Calculated properties

| Compound | Space group | System | Method | Remark | Substitutional energy [eV] |
|---|---|---|---|---|---|
| Hf4GaC3 | P63/mmc | B substituting for C (site 2 of 2), 1 in 18 | PBEsol | - | 1.28 |
| γ-pentaniobium trisilicide | - | antimony at the silicon position (SbSi), 1 out of 12 | PBEsol | - | 1.46 |
| BaWN3 | P1 | S substituting for N (site 5 of 6), 1 in 18 | vdW-DF3-opt1 | doubtful: it includes the strain energy of another functional's geometry | 0.34 |
| cubic potassium hexachloromanganate(II) (K4MnCl6) | No. 229 | iodine at the chlorine position (ICl), 1 out of 18 | r2SCAN | - | 0.93 |
| trigonal Sn4InCu2Au | No. 164 | platinum at the copper position (PtCu), 1 out of 8 | HSE06 | - | -1.47 |
| trigonal TlAg2NaSe2 | No. 164 | bromine at the selenium position (BrSe), 1 out of 18 | PBEsol | doubtful | -0.01 |
| inverse Heusler CoFe2Ge | - | bismuth at the cobalt position (BiCo), 1 out of 8 | PET-OMat-S (machine-learned potential) | - | 4.79 |
| tetragonal PbSr4S5 | No. 139 | antimony at the sulfur position (SbS) (next to 6 Sr), 1 out of 25 | SevenNet-l3i5 (machine-learned potential) | - | 3.46 |